Simulation summary

Compound, System, Method, Remark, Result
gaseous ZrCl3(NEt2), name: trichloro(diethylamido)zirconium, binary-encounter-Bethe (BEB) theory on G0W0 levels//ωB97X-D3(BJ), not checked against measurements, total electron impact ionisation cross-section at 10 eV 0.0745 Å²; total electron impact ionisation cross-section at 12 eV 0.515 Å²; total electron impact ionisation cross-section at 15 eV 3.81 Å²; total electron impact ionisation cross-section at 20 eV 10.5 Å²; total electron impact ionisation cross-section at 30 eV 19.6 Å²; total electron impact ionisation cross-section at 50 eV 26.9 Å²
gaseous Hf(SiH3)(NMe2)3, name: tris(dimethylamido)(silyl)hafnium, binary-encounter-Bethe (BEB) theory on G0W0 levels//ωB97X-D3(BJ), not checked against measurements, total electron impact ionisation cross-section at 10 eV 1.17 Å²; total electron impact ionisation cross-section at 12 eV 3.04 Å²; total electron impact ionisation cross-section at 15 eV 7.06 Å²; total electron impact ionisation cross-section at 20 eV 15.2 Å²; total electron impact ionisation cross-section at 30 eV 26.4 Å²; total electron impact ionisation cross-section at 50 eV 34.8 Å²
gaseous WF, name: tungsten monofluoride, binary-encounter-Bethe (BEB) theory on Hartree-Fock orbitals with an ωB97M-V threshold, not checked against measurements; its ionization threshold is unsure, total electron impact ionisation cross-section at 10 eV 0.437 Å²; total electron impact ionisation cross-section at 12 eV 1.21 Å²
gaseous InH3(OMe2), name: (dimethyl ether)trihydridoindium, binary-encounter-Bethe (BEB) theory on G0W0 levels//ωB97X-D3(BJ), not checked against measurements, total electron impact ionisation cross-section at 10 eV 0.0247 Å²; total electron impact ionisation cross-section at 12 eV 0.774 Å²; total electron impact ionisation cross-section at 15 eV 2.16 Å²; total electron impact ionisation cross-section at 20 eV 4.94 Å²; total electron impact ionisation cross-section at 30 eV 9.09 Å²; total electron impact ionisation cross-section at 50 eV 12.6 Å²
gaseous SiCl3, name: silicon trichloride, binary-encounter-Bethe (BEB) theory on G0W0 levels//ωB97X-D3(BJ), not checked against measurements, total electron impact ionisation cross-section at 10 eV 0.0539 Å²; total electron impact ionisation cross-section at 12 eV 0.253 Å²; total electron impact ionisation cross-section at 15 eV 1.68 Å²; total electron impact ionisation cross-section at 20 eV 4.98 Å²; total electron impact ionisation cross-section at 30 eV 9.28 Å²; total electron impact ionisation cross-section at 50 eV 12.5 Å²
gaseous MgMe2, name: dimethylmagnesium, binary-encounter-Bethe (BEB) theory on G0W0 levels//ωB97X-D3(BJ), not checked against measurements, total electron impact ionisation cross-section at 10 eV 0.209 Å²; total electron impact ionisation cross-section at 12 eV 0.877 Å²; total electron impact ionisation cross-section at 15 eV 2.36 Å²; total electron impact ionisation cross-section at 20 eV 4.88 Å²; total electron impact ionisation cross-section at 30 eV 8.00 Å²; total electron impact ionisation cross-section at 50 eV 9.99 Å²
gaseous RhO, name: rhodium monoxide, binary-encounter-Bethe (BEB) theory on G0W0 levels//ωB97X-D3(BJ), not checked against measurements, total electron impact ionisation cross-section at 10 eV 0.285 Å²; total electron impact ionisation cross-section at 12 eV 0.998 Å²; total electron impact ionisation cross-section at 15 eV 2.24 Å²; total electron impact ionisation cross-section at 20 eV 4.07 Å²; total electron impact ionisation cross-section at 30 eV 6.29 Å²; total electron impact ionisation cross-section at 50 eV 8.08 Å²
gaseous 1-C6H12, name: 1-hexene, binary-encounter-Bethe (BEB) theory on G0W0 levels//ωB97X-D3(BJ), not checked against measurements, total electron impact ionisation cross-section at 10 eV 0.0330 Å²; total electron impact ionisation cross-section at 12 eV 0.358 Å²; total electron impact ionisation cross-section at 15 eV 2.04 Å²; total electron impact ionisation cross-section at 20 eV 5.88 Å²; total electron impact ionisation cross-section at 30 eV 11.6 Å²; total electron impact ionisation cross-section at 50 eV 16.1 Å²